At the PBEsol level, the (001) surface of Au3Ag2 (Immm) (7.2 Å film) shows a ⟨dNN⟩ of 2.806 Å, a separation of the film's two opposite outermost atomic planes of 5.607 Å and a shortest interatomic distance of 2.804 Å.
According to PBEsol, the (001) surface of rock-salt LaAs (Fm-3m) (6.1 Å film) has a ⟨dNN⟩ of 2.945 Å, a separation of the film's two opposite outermost atomic planes of 2.981 Å and a shortest interatomic distance of 2.945 Å.
At the PBEsol level, the (11-20) face of trigonal In3PSb2 (#156) (slab thickness = 6.7 Å) shows a ⟨dNN⟩ of 2.681 Å, a separation of the film's two opposite outermost atomic planes of 5.231 Å and a shortest interatomic distance of 2.519 Å.
According to PBEsol, the (11-20) face of hexagonal Ni-Pt compound NiPt (#187) (slab thickness = 6.7 Å) has a ⟨dNN⟩ of 2.469 Å, a separation of the film's two opposite outermost atomic planes of 5.229 Å and a shortest interatomic distance of 2.384 Å.
At the PBE level, the (11-20) face of hcp Pt (slab thickness = 8.3 Å) shows a ⟨dNN⟩ of 2.633 Å, a separation of the film's two opposite outermost atomic planes of 6.591 Å and a shortest interatomic distance of 2.620 Å.
At the PBEsol level, the (010) face of orthorhombic NiAsP (#29) (slab thickness = 5.6 Å) shows a ⟨dNN⟩ of 2.189 Å, a separation of the film's two opposite outermost atomic planes of 3.503 Å and a shortest interatomic distance of 2.158 Å.
At the r2SCAN level, the (101) surface of Ni2B (I4/mcm) (6.4 Å film) shows a ⟨dNN⟩ of 2.018 Å, a separation of the film's two opposite outermost atomic planes of 5.179 Å and a shortest interatomic distance of 1.970 Å.
According to LDA, the (110) surface of HfTiN2 (P4/mmm) (8.7 Å film) has a ⟨dNN⟩ of 2.067 Å, a separation of the film's two opposite outermost atomic planes of 6.600 Å and a shortest interatomic distance of 1.946 Å.
At the PBE level, the (100) surface of GaAlN2 (Pmn21) (4.8 Å film) shows a ⟨dNN⟩ of 1.850 Å, a separation of the film's two opposite outermost atomic planes of 3.260 Å and a shortest interatomic distance of 1.803 Å.
According to PBE, the (010) face of orthorhombic LaSeBr (#62) (slab thickness = 4.5 Å) has a ⟨dNN⟩ of 2.964 Å, a separation of the film's two opposite outermost atomic planes of 3.092 Å and a shortest interatomic distance of 2.874 Å.
According to r2SCAN, the (100) surface of WMo (C2/m) (13.3 Å film) has a ⟨dNN⟩ of 2.681 Å, a separation of the film's two opposite outermost atomic planes of 11.02 Å and a shortest interatomic distance of 2.640 Å.
At the PBE+D3(BJ) level, a sheet of Mo2SSe3 (Cm) (2 layers) shows a ⟨dNN⟩ of 2.464 Å, a thickness d from the bottommost to the topmost atom of 9.688 Å and an average layer spacing d_avg of 6.286 Å.
At the r2SCAN level, the (100) face of monoclinic Ru-Cu-Al compound Ru4Cu3Al3 (#12) (slab thickness = 14.5 Å) shows a ⟨dNN⟩ of 2.506 Å, a separation of the film's two opposite outermost atomic planes of 13.09 Å and a shortest interatomic distance of 2.427 Å.
According to PBE, the (100) face of orthorhombic tin germanide (SnGe) (#69) (slab thickness = 8.2 Å) has a ⟨dNN⟩ of 2.726 Å, a separation of the film's two opposite outermost atomic planes of 5.719 Å and a shortest interatomic distance of 2.554 Å.
According to PBEsol, the (010) face of monoclinic InGaPAs (#6) (slab thickness = 14.2 Å) has a ⟨dNN⟩ of 2.418 Å, a separation of the film's two opposite outermost atomic planes of 13.06 Å and a shortest interatomic distance of 2.320 Å.
At the PBEsol level, the (001) face of orthorhombic tungsten molybdenum silicide (W2MoSi6) (#21) (slab thickness = 19.8 Å) shows a ⟨dNN⟩ of 2.513 Å, a separation of the film's two opposite outermost atomic planes of 17.69 Å and a shortest interatomic distance of 2.427 Å.
At the PBEsol level, the (11-20) face of hexagonal Co-Ag compound CoAg (#187) (slab thickness = 6.7 Å) shows a ⟨dNN⟩ of 2.440 Å, a separation of the film's two opposite outermost atomic planes of 5.717 Å and a shortest interatomic distance of 2.205 Å.
At the PBE+D3(BJ) level, a free-standing 2D crystal of monoclinic WSSe (#12) (2 layers thick) shows a ⟨dNN⟩ of 2.450 Å, a thickness d from the bottommost to the topmost atom of 9.701 Å and an average layer spacing d_avg of 6.293 Å.
At the PBEsol level, the (100) face of orthorhombic Ta-Ti-Ru compound TaTiRu2 (#51) (slab thickness = 8.8 Å) shows a ⟨dNN⟩ of 2.591 Å, a separation of the film's two opposite outermost atomic planes of 6.679 Å and a shortest interatomic distance of 2.510 Å.
According to PBEsol, the (001) face of rock-salt InN (slab thickness = 4.6 Å) has a ⟨dNN⟩ of 2.294 Å, a separation of the film's two opposite outermost atomic planes of 2.320 Å and a shortest interatomic distance of 2.294 Å.
At the PBE+D3(BJ) level, a sheet of BiSbSe2Te (R3m) (1 layer) shows a ⟨dNN⟩ of 2.896 Å, a thickness d from the bottommost to the topmost atom of 7.247 Å and an a-axis lattice constant of 4.137 Å.
According to PBE, the (001) surface of Ta4N5 (I4/m) (8.6 Å film) has a ⟨dNN⟩ of 2.072 Å, a separation of the film's two opposite outermost atomic planes of 6.869 Å and a shortest interatomic distance of 2.040 Å.
According to PBE, the (11-20) face of rhombohedral Hg3Zn2Se2Te3 (#160) (slab thickness = 6.7 Å) has a ⟨dNN⟩ of 2.626 Å, a separation of the film's two opposite outermost atomic planes of 5.132 Å and a shortest interatomic distance of 2.422 Å.
According to LDA, the (110) face of orthorhombic zirconium tin sulfide (ZrSnS4) (#74) (slab thickness = 5.1 Å) has a ⟨dNN⟩ of 2.423 Å, a separation of the film's two opposite outermost atomic planes of 3.052 Å and a shortest interatomic distance of 2.399 Å.
According to r2SCAN, the (11-20) face of trigonal indium aluminum antimonide (In2AlSb3) (#156) (slab thickness = 6.8 Å) has a ⟨dNN⟩ of 2.748 Å, a separation of the film's two opposite outermost atomic planes of 5.222 Å and a shortest interatomic distance of 2.647 Å.
According to PBEsol, the (001) face of tetragonal Fe-Co compound Fe4Co (#139) (slab thickness = 14.1 Å) has a ⟨dNN⟩ of 2.417 Å and a shortest interatomic distance of 2.415 Å.
According to PBEsol, the (11-20) surface of MgCdZn2S4 (P3m1) (9.8 Å film) has a ⟨dNN⟩ of 2.343 Å, a separation of the film's two opposite outermost atomic planes of 8.622 Å and a shortest interatomic distance of 2.230 Å.
At the r2SCAN level, the (11-20) face of NiAs-type NiS (slab thickness = 5.1 Å) shows a ⟨dNN⟩ of 2.230 Å, a separation of the film's two opposite outermost atomic planes of 3.442 Å and a shortest interatomic distance of 2.213 Å.
At the PBE level, the (10-10) face of Ti2AlC MAX phase (#194) (slab thickness = 13.3 Å) shows a ⟨dNN⟩ of 2.269 Å, a separation of the film's two opposite outermost atomic planes of 11.93 Å and a shortest interatomic distance of 2.035 Å.
According to r2SCAN, the (0001) surface of hcp In (P63/mmc) (7.9 Å film) has a ⟨dNN⟩ of 3.275 Å, a separation of the film's two opposite outermost atomic planes of 5.263 Å and a shortest interatomic distance of 3.275 Å.
According to PBEsol, the (001) surface of LuNi4As2 (P42/mnm) (9.3 Å film) has a ⟨dNN⟩ of 2.388 Å, a separation of the film's two opposite outermost atomic planes of 7.741 Å and a shortest interatomic distance of 2.271 Å.
According to PBE, the (110) face of monoclinic hafnium tantalum molybdenum carbide (HfTa2Mo2C5) (#12) (slab thickness = 8.9 Å) has a ⟨dNN⟩ of 2.073 Å, a separation of the film's two opposite outermost atomic planes of 8.170 Å and a shortest interatomic distance of 1.877 Å.